First-principles data

tetragonal Sr-Pd-Ag-Ga compound Sr₂PdAg₃Ga₄ [No. 115]
functional: r2SCAN
shear modulus μ: 18.7 GPa
Young's modulus: 51.1 GPa
Poisson ratio (ν): 0.37
crystal density: 6.87 g cm⁻³
hydrostatic bulk modulus: 63.7 GPa
universal anisotropy: 1.8

elpasolite K₂NaInF₆
functional: r2SCAN
shear modulus μ: 25.6 GPa
Young's modulus: 64.9 GPa
Poisson ratio (ν): 0.27
crystal density: 3.52 g cm⁻³
hydrostatic bulk modulus: 46.4 GPa
universal anisotropy: 0.60

trigonal Mg-Pd-In compound MgPd₂In₂ [No. 164]
functional: r2SCAN
shear modulus μ: 40.9 GPa
Young's modulus: 107 GPa
Poisson ratio (ν): 0.31
crystal density: 8.03 g cm⁻³
hydrostatic bulk modulus: 94.9 GPa
universal anisotropy: 0.30

Sc3Fe7Al2 [R-3m]
functional: r2SCAN
shear modulus μ: 72.7 GPa
Young's modulus: 179 GPa
Poisson ratio (ν): 0.23
crystal density: 5.48 g cm⁻³
hydrostatic bulk modulus: 112 GPa
universal anisotropy: 0.12

monoclinic lanthanum magnesium germanide La₃Mg₂Ge₄ [No. 12]
functional: r2SCAN
shear modulus μ: 40.4 GPa
Young's modulus: 100 GPa
Poisson ratio (ν): 0.24
crystal density: 5.68 g cm⁻³
hydrostatic bulk modulus: 62.8 GPa
universal anisotropy: 0.52

IrTeSe [P3m1]
functional: r2SCAN+rVV10
shear modulus μ: 25.8 GPa
Young's modulus: 68.7 GPa
Poisson ratio (ν): 0.33
crystal density: 10 g cm⁻³
hydrostatic bulk modulus: 61.8 GPa
universal anisotropy: 0.60

FeCoB [Pnma]
functional: r2SCAN
shear modulus μ: 133 GPa
Young's modulus: 338 GPa
Poisson ratio (ν): 0.27
crystal density: 7.68 g cm⁻³
hydrostatic bulk modulus: 245 GPa
universal anisotropy: 0.59

monoclinic SrBiO₂(NO₃) [No. 8]
functional: r2SCAN
shear modulus μ: 22.9 GPa
Young's modulus: 59.3 GPa
Poisson ratio (ν): 0.29
crystal density: 5.41 g cm⁻³
hydrostatic bulk modulus: 46.8 GPa
universal anisotropy: 0.70

monoclinic indium(III) bromide [No. 12]
functional: r2SCAN+rVV10
shear modulus μ: 9.1 GPa
Young's modulus: 22.9 GPa
Poisson ratio (ν): 0.26
crystal density: 4.76 g cm⁻³
hydrostatic bulk modulus: 15.1 GPa
universal anisotropy: 1.2
experiment: density 4.74 g/cm³ (298 K)

HfTiPt6 [P4/mmm]
functional: r2SCAN
shear modulus μ: 119 GPa
Young's modulus: 309 GPa
Poisson ratio (ν): 0.30
crystal density: 18.6 g cm⁻³
hydrostatic bulk modulus: 255 GPa
universal anisotropy: 0.21

tetragonal AgAlSiS₄ [No. 82]
functional: r2SCAN
shear modulus μ: 19.6 GPa
Young's modulus: 51.2 GPa
Poisson ratio (ν): 0.31
crystal density: 3.12 g cm⁻³
hydrostatic bulk modulus: 43.8 GPa
universal anisotropy: 1.0

tetragonal strontium iridium arsenide SrIr₂As₂ [No. 139]
functional: r2SCAN
shear modulus μ: 30.0 GPa
Young's modulus: 81.8 GPa
Poisson ratio (ν): 0.36
crystal density: 10.2 g cm⁻³
hydrostatic bulk modulus: 91.5 GPa
universal anisotropy: 7.5